## WN (space group P63mc), neutral W vacancy, 36-atom cell
PBE results
average DOS within approximately ±0.4 eV of the Fermi level: 0.596 states/eV per atom

## trigonal Si2CGe (space group P3m1, No. 156), neutral vacant Si site (next to 4 Ge), periodic cell with 32 atoms
PBEsol results
remark: doubtful
average DOS within approximately ±0.4 eV of the Fermi level: 0.168 states/eV per atom

## rhombohedral ordered Hf0.5Ti0.5C (space group R-3m, No. 166), Nb substituting for Hf, 14.3% Nb substitution
PBE results
average DOS within approximately ±0.4 eV of the Fermi level: 0.175 states/eV per atom

## trigonal ordered ZrS0.5SeTe0.5 (space group P3m1, No. 156), P substituting for Se (site 4 of 4), on 1 of 12 sublattice sites
r2SCAN+D3(BJ) results
remark: doubtful
average DOS within approximately ±0.4 eV of the Fermi level: 0.324 states/eV per atom

## orthorhombic Mg2Cu (space group Fddd, No. 70)
LDA results
average DOS within approximately ±0.4 eV of the Fermi level: 0.307 states/eV per atom

## cubic ZnSn3Te4 (space group Pm-3m, No. 221)
PBEsol results
remark: doubtful
average DOS within approximately ±0.4 eV of the Fermi level: 0.199 states/eV per atom

## hexagonal ordered Ta0.5Nb0.5C (space group P-6m2, No. 187)
LDA results
average DOS within approximately ±0.4 eV of the Fermi level: 0.423 states/eV per atom

## Ti2Cl3I2Br (space group Pm)
PBE+D3(BJ) results
average DOS within approximately ±0.4 eV of the Fermi level: 0.500 states/eV per atom
largest atomic spin magnetic moment: 0.036 μB
ΔH_mix relative to Ti2Cl3I3 (Pm) and Ti2Cl3Br3 (Pm): 3.695 meV per atom

## face-centered cubic Rh
r2SCAN results
average DOS within approximately ±0.4 eV of the Fermi level: 1.329 states/eV per atom

## monoclinic Al3N2As (space group Cm, No. 8), Te substituting for As, on 1 of 5 sublattice sites
r2SCAN results
average DOS within approximately ±0.4 eV of the Fermi level: 0.101 states/eV per atom

## cubic Hf4C3N (space group Pm-3m, No. 221), B substituting for C, on 1 of 12 sublattice sites
PBE results
average DOS within approximately ±0.4 eV of the Fermi level: 0.191 states/eV per atom

## hexagonal Ga3N2P (space group P6_3mc, No. 186)
r2SCAN results
average DOS within approximately ±0.4 eV of the Fermi level: 0.050 states/eV per atom

## tetragonal NbCo2Al (space group P4/mmm, No. 123), neutral Al antisite on the Nb site, periodic cell with 32 atoms
PBEsol results
average DOS within approximately ±0.4 eV of the Fermi level: 0.783 states/eV per atom

## monoclinic ordered In0.5Ga0.5Te (space group Pm, No. 6), Cd substituting for In (site 1 of 3), 16.7% Cd substitution
r2SCAN results
average DOS within approximately ±0.4 eV of the Fermi level: 0.373 states/eV per atom

## TaTi3Si4 (space group Pmmm), Nb substituting for Ta, 1 in 4
PBEsol results
average DOS within approximately ±0.4 eV of the Fermi level: 0.589 states/eV per atom

## L10 NiMn (space group P4/mmm, No. 123)
PBEsol results
average DOS within approximately ±0.4 eV of the Fermi level: 0.690 states/eV per atom
degree of spin polarisation around EF: -40.58 %
largest atomic spin magnetic moment: 3.448 μB

## LaIrSi3 (space group I4mm), neutral Si vacancy (4-fold site), 25-atom cell
PBEsol results
average DOS within approximately ±0.4 eV of the Fermi level: 0.361 states/eV per atom

## MgCu2-type ZrV2, Hf substituting for Zr, on 1 of 8 sublattice sites
PBEsol results
average DOS within approximately ±0.4 eV of the Fermi level: 1.704 states/eV per atom

## YB6 (space group Pm-3m), Lu substituting for Y, 1 in 8
r2SCAN results
average DOS within approximately ±0.4 eV of the Fermi level: 0.116 states/eV per atom

## orthorhombic PbSiGe6 (space group Amm2, No. 38)
r2SCAN results
average DOS within approximately ±0.4 eV of the Fermi level: 0.068 states/eV per atom
ΔH_mix relative to SiGe3 (Cmcm) and PbGe3 (Cmcm): 58.75 meV per atom

## orthorhombic WTe2
PBE+D3(BJ) results
average DOS within approximately ±0.4 eV of the Fermi level: 0.292 states/eV per atom

## TaW2N3 (space group P-6m2), neutral N interstitial, 24-atom cell
PBEsol results
average DOS within approximately ±0.4 eV of the Fermi level: 0.381 states/eV per atom

## Be2YNbSi2 (space group P-3m1), neutral Si-on-Nb antisite, under +2% of biaxial strain in the (0001) plane (on the ordered crystal's own axes), 24-atom cell
PBE results
average DOS within approximately ±0.4 eV of the Fermi level: 0.317 states/eV per atom

## rhombohedral ordered HgS0.5Te0.5 (space group R3m, No. 160)
PBEsol results
average DOS within approximately ±0.4 eV of the Fermi level: 0.095 states/eV per atom